Q: What does DFT (PBEsol) give for Ce-doped t-ZrO2 (P42/nmc, 6.25% Ce on cation sites) (clamped to the polar phase's (111) plane at +1% biaxial strain, in its own lowest orientation, one quasi-random Zr30Ce2O64 cell) (remark: the same calculation in r2SCAN+rVV10 missed its lab check)?
A: The direction-averaged clamped-strain static permittivity is 56.8, the clamped out-of-plane static dielectric constant, with the fourfold axis tilted about 55° from the normal is 40.4, the lowest principal low-frequency permittivity at constant strain, electronic plus ionic is 20.5, the intermediate principal clamped static permittivity ε^S is 53.7 and the maximum principal value of the clamped static dielectric tensor (constant strain) is 96.2.

Q: What does DFT-LDA give for a periodic (110) heterostructure of alternating B1-phase MgO and BeO layers (3 and 1 cation planes in turn, stress-free, space group Pm, pseudocubic axes a ≤ b, single domain at 0 K and fixed strain) (remark: not checked against measurements; r2SCAN+rVV10 misses the rise in permittivity seen in real (Be,Mg)O films)?
A: The mean static relative permittivity is 9.05, the out-of-plane εs is 8.06, the static dielectric constant along a is 8.60, the static εr along b is 8.60 and the c-axis static dielectric constant is 9.95.

Q: What does r2SCAN+rVV10 give for Ti-doped t-ZrO2 (P42/nmc, 6.25% Ti on cation sites) (clamped to the polar phase's (111) plane at 0% biaxial strain, in its own lowest orientation, one quasi-random Zr30Ti2O64 cell) (remark: this method missed its lab check)?
A: The direction-averaged clamped-strain static permittivity is 50.3, the clamped out-of-plane static dielectric constant, with the fourfold axis tilted about 55° from the normal is 38.0, the lowest principal low-frequency permittivity at constant strain, electronic plus ionic is 18.7, the intermediate principal clamped static permittivity ε^S is 45.7 and the maximum principal value of the clamped static dielectric tensor (constant strain) is 86.3.

Q: What does DFT (PBEsol) give for tetragonal (P42/nmc) HfO2 with Ba on 6.25% of the cation sites and compensating vacancies on 3.12% of the O sites (clamped to the polar phase's (001) plane at 0% biaxial strain, in its own lowest orientation, one quasi-random Hf30Ba2O62 cell) (remark: the same calculation in r2SCAN+rVV10 missed its lab check; the tetragonal cell is distorted, and is tetragonal only on average)?
A: The direction-averaged clamped-strain static permittivity is 27.1, the strain-clamped static relative permittivity normal to the film, fourfold axis perpendicular to the film normal is 30.6, the lowest principal low-frequency permittivity at constant strain, electronic plus ionic is 23.1, the intermediate principal clamped static permittivity ε^S is 27.5 and the maximum principal value of the clamped static dielectric tensor (constant strain) is 30.6.

Task: estimate the r2SCAN meta-GGA result for polar orthorhombic HfO2 (space group 29) with cation-site Mg at 3.12% and compensating O vacancies on 1.56% of the O sublattice ((111) film at +3% biaxial strain, one quasi-random Hf31MgO63 cell) (remark: not checked against measurements).
Answer: direction-averaged clamped-strain static permittivity 27.0, εzz^S (static, z along the film normal) 23.6, tr(ε∞)/3 4.60, static relative permittivity εr along the long axis a at constant strain 20.2, ε22(0), electronic plus ionic, at fixed strain 29.6 and polar-axis (c) static dielectric constant, strain-clamped 31.4

Task: estimate the DFT (PBEsol) result for perovskite CaZrO3 ((001) film at +1% biaxial strain, space group P21/m, pseudocubic axes a ≤ b, single domain at 0 K and fixed strain) (remark: not checked against measurements).
Answer: mean static relative permittivity 50.4, out-of-plane static dielectric constant 29.6, static dielectric constant along a 37.7, static εr along b 83.9 and c-axis static dielectric constant 29.5

Task: estimate the r2SCAN meta-GGA result for monoclinic (P21/c) ZrO2 with La on 3.12% of cation sites and F on 1.56% of anion sites (stress-free, one quasi-random Zr31LaO63F cell).
Answer: direction-averaged clamped-strain static permittivity 20.4, lowest principal low-frequency permittivity at constant strain, electronic plus ionic 17.1, intermediate principal clamped static permittivity ε^S 21.1 and maximum principal value of the clamped static dielectric tensor (constant strain) 23.1

Q: What does DFT-LDA give for LaLuO3 with the perovskite structure ((001) film at +1% biaxial strain, space group P21/m, pseudocubic axes a ≤ b, single domain at 0 K and fixed strain) (remark: not checked against measurements)?
A: The mean static relative permittivity is 30.4, the out-of-plane static dielectric constant is 25.8, the static dielectric constant along a is 29.4, the static εr along b is 35.9 and the c-axis static dielectric constant is 25.8.

Q: What does DFT-LDA give for t-ZrO2 (space group P42/nmc) co-doped with 12.5% La and 6.25% Si on cation sites plus 3.12% compensating V_O per O site (stress-free, one quasi-random Zr26La4Si2O62 cell) (remark: the same calculation in r2SCAN+rVV10 missed its lab check; the tetragonal cell is distorted, and is tetragonal only on average)?
A: The direction-averaged clamped-strain static permittivity is 26.4, the lowest principal low-frequency permittivity at constant strain, electronic plus ionic is 24.6, the intermediate principal clamped static permittivity ε^S is 25.4 and the maximum principal value of the clamped static dielectric tensor (constant strain) is 29.2.

Q: What does DFT-LDA give for Hf0.5Zr0.5O2:Pb (9.38 cat%) in the monoclinic P21/c phase with compensating V_O on 4.69% of sites (stress-free, one quasi-random Zr15Hf14Pb3O61 cell)?
A: The direction-averaged clamped-strain static permittivity is 23.0, the lowest principal low-frequency permittivity at constant strain, electronic plus ionic is 19.8, the intermediate principal clamped static permittivity ε^S is 24.2 and the maximum principal value of the clamped static dielectric tensor (constant strain) is 24.9.

Task: estimate the DFT (PBEsol) result for t-HfO2 (space group P42/nmc) co-doped with 6.25% La and 3.12% Ce on cation sites plus 1.56% compensating V_O per O site (stress-free, one quasi-random Hf29La2CeO63 cell) (remark: the same calculation in r2SCAN+rVV10 missed its lab check; the tetragonal cell is distorted, and is tetragonal only on average).
Answer: direction-averaged clamped-strain static permittivity 30.6, lowest principal low-frequency permittivity at constant strain, electronic plus ionic 25.8, intermediate principal clamped static permittivity ε^S 29.8 and maximum principal value of the clamped static dielectric tensor (constant strain) 36.1

Task: estimate the DFT-LDA result for polar orthorhombic HfO2 (space group 29) with cation-site Al at 6.25% and compensating O vacancies on 1.56% of the O sublattice ((001) film at -3% biaxial strain, one quasi-random Hf30Al2O63 cell) (remark: not checked against measurements).
Answer: direction-averaged clamped-strain static permittivity 21.5, εzz^S (static, z along the film normal) 25.3, tr(ε∞)/3 5.09, static relative permittivity εr along the long axis a at constant strain 17.9, ε22(0), electronic plus ionic, at fixed strain 21.3 and polar-axis (c) static dielectric constant, strain-clamped 25.3